First-principles data

Crystal & Symmetry & System & Functional & Remark & Result & lab value \\
\hline
SrCO3 & R32 & - & HSE06+BSE & - & exciton binding energy (lowest direct state) 2.725 eV; E$_{opt}$ (first bright exciton) 5.526 eV; 589 nm refractive index with excitonic contributions included 1.688 & SrCO3 (aragonite type, Pnma): refractive index = 1.62 (average over the principal directions) \\
TiRhCoCd & F-43m & - & PBEsol & - & near-Fermi-level density of states (DOS, window half-width ≈ 0.2 eV) 0.295 states/eV per atom; average Fermi velocity 3.400 10⁵ m/s; shear modulus (VRH average) 61.31 GPa; Hill-averaged Young's modulus 166.0 GPa; stiffness matrix element C11 248.9 GPa; stiffness matrix element C12 159.8 GPa & - \\
Y4LuP5 & I4/m & - & r2SCAN & - & near-Fermi-level density of states (DOS, window half-width ≈ 0.2 eV) 0.075 states/eV per atom & - \\
Ag$_{3}$ScGa$_{2}$Se$_{6}$ & I-4, #82 & - & r2SCAN & - & harmonic average of the effective mass of holes over crystal directions 1.932 m_0 & - \\
Ta$_{2}$Cr$_{2}$AlC$_{3}$ & P6$_{3}$/mmc, #194 & -1% equibiaxial strain in (0001) & PBEsol & - & magnetization M 0.13 Bohr magnetons per atom & - \\
Ca$_{2}$WSeO$_{8}$ & P2/c, #13 & - & PBEsol & - & volume per atom 12.6 Å³/atom & - \\
In2HfZrF10 & Cm & on the lattice of In2ZrTiF10 & LDA+U & - & computed smallest direct gap 3.232 eV & - \\
Hf$_{2}$NiAl$_{3}$ & R-3m, #166 & - & PBEsol+SOC & - & near-Fermi-level density of states (DOS, window half-width ≈ 0.2 eV) 0.885 states/eV per atom & - \\
Sc$_{4}$In$_{3}$N$_{7}$ & I4/mmm, #139 & +0.5% equibiaxial strain in (001) & r2SCAN & - & relative change in the (001) interplanar spacing -0.395 % & - \\
Re$_{3}$P & I-4, #82 & - & SevenNet-l3i5 (machine-learned potential) & - & volume per atom 14.1 Å³/atom & - \\
Eu$_{2}$O$_{2}$Se & P-3m1, #164 & [11-20] axis strained uniaxially by +1.5% & HSE06 & - & magnetization M 2.40 Bohr magnetons per atom & - \\
ScCuP$_{2}$Se$_{6}$ & P-31c, #163 & - & r²SCAN+D3(BJ) & - & conduction-band effective mass 1.28 m_0 & - \\
C$_{2}$H$_{9}$N$_{4}$O$_{4}$Sb & Cc, #9 & - & r²SCAN+D3(BJ) & - & harmonic average of the effective mass of holes over crystal directions 2.675 m_0 & - \\
HfTiSi2O8 & P3 & - & rSCAN & doubtful: it includes the strain energy of another functional's geometry & enthalpy of formation -3.23 eV atom⁻¹ & - \\
Zr3Rh2Cu & P4/mmm & - & r2SCAN & - & computed E$_{gap}$ 0.00 eV & - \\
HfZr$_{2}$PtSe$_{8}$ & C2/m, #12 & - & r²SCAN+D3(BJ) & - & harmonic average of the effective mass of holes over crystal directions 0.321 m_0; total-energy difference E − E(ordered P2/m) 33.36 meV/atom & - \\
Ba2SrFe3O9 & P-3m1 & - & HISS & - & magnetization M 0.80 Bohr magnetons per atom & - \\
H$_{4}$MnAs$_{3}$NS$_{6}$ & R3, #146 & +2.25% (0001) biaxial strain, out-of-plane dimension fixed & r²SCAN+rVV10 & - & conduction-band effective mass 0.96 m_0 & - \\
PdV$_{2}$Se$_{6}$ & C2/m, #12 & - & r²SCAN+D3(BJ) & - & near-Fermi-level density of states (DOS, window half-width ≈ 0.2 eV) 0.652 states/eV per atom & - \\
IrTe$_{6}$I$_{3}$ & R-3c, #167 & - & rev-vdW-DF2 & - & volume per atom 34.4 Å³/atom & - \\
sulfur(VI) oxide & R-3c, #167 & - & PET-MAD-S 1.6 (machine-learned potential) & - & shear modulus (VRH average) 226.2 GPa; Hill-averaged Young's modulus 498.0 GPa; stiffness matrix element C11 447.4 GPa; stiffness matrix element C12 20.56 GPa; stiffness matrix element C13 94.64 GPa; stiffness matrix element C33 596.4 GPa & - \\
Sc4Fe3Pd & Cmmm & on the lattice of Sc4Ru3Pd & PBEsol & - & near-Fermi-level density of states (DOS, window half-width ≈ 0.2 eV) 0.984 states/eV per atom; DOS spin polarization near E$_{F}$ -67.36 %; maximum spin magnetic moment on a single atom 1.943 μB & - \\
Ta$_{5}$Sb & Cmmm, #65 & external pressure of 0.5 GPa & PBEsol & - & near-Fermi-level density of states (DOS, window half-width ≈ 0.2 eV) 0.742 states/eV per atom & - \\
aluminium orthophosphate & P6$_{4}$22, #181 & -2% equibiaxial strain in (0001) & r2SCAN & - & relative change in the (0001) interplanar spacing 2.463 % & - \\